At the r2SCAN with HSE06 band edges level, a MoTa gate on a-Al2O3 (remark: a learned potential made the glass; doubtful) shows a hole barrier height of 4.47 eV.

According to r2SCAN+rVV10, Fdd2 Y3Ge5(001) on Pnma Sb2Se3(100) has a shortest nearest-neighbour distance across the interface of 2.86 Å and an interface dipole of -0.0921 eV.

At the r2SCAN+rVV10 level, SrZn2As2(10-11) [P-3m1] with a Ti3AlN(100) [Pm-3m] overlayer (remark: this method failed a lab check: work of separation) shows an ideal work of separation of 1.39 J m-2.

According to HSE06 with spin–orbit coupling, the GaSb–In0.125Al0.875As0.5625Sb0.4375 heterointerface grown on GaSb(001) has a conduction band discontinuity ΔE_c (positive if higher in In0.125Al0.875As0.5625Sb0.4375) of 0.160 eV, a valence band discontinuity ΔE_v (positive if higher in GaSb) of 0.577 eV, a calculated energy gap of GaSb of 0.589 eV and a calculated energy gap of In0.125Al0.875As0.5625Sb0.4375 of 1.33 eV.

According to r2SCAN+rVV10 with HSE06 band edges, the InAs(110) [F-43m]/Gd2O3(110) [Ia-3] heterointerface (remark: 4f levels left out) has a valence band discontinuity ΔE_v (positive if higher in InAs) of 2.28 eV and a conduction band discontinuity ΔE_c (positive if higher in InAs) of -2.82 eV.

According to r2SCAN+rVV10 with HSE06 band edges, the Cu3NbS4(100) [P-43m]/Si(100) [Fd-3m] heterointerface has a valence band discontinuity ΔE_v (positive if higher in Cu3NbS4) of -1.05 eV and a conduction band discontinuity ΔE_c (positive if higher in Cu3NbS4) of 0.414 eV.

At the r2SCAN+rVV10 level, Ru(0001) [P63/mmc] with a Ti2AlC(0001) [P63/mmc] overlayer shows an ideal work of separation of 5.53 J m-2, a shortest nearest-neighbour distance across the interface of 2.45 Å and a V_CPD of -0.325 eV.

According to r2SCAN+rVV10, Al2O3(01-12) [R-3c] with a K2Pt(111) [Fm-3m] overlayer has an ideal work of separation of 0.714 J m-2, a shortest nearest-neighbour distance across the interface of 2.55 Å and an interface dipole of -2.70 eV.